{"compound": "GeO5Y2", "space_group": "C2/c", "system": "holes", "method": "HSE06 with spin–orbit coupling", "Seebeck coefficient at 900 K (doping 1e+21 per cm³) [μV/K]": 178}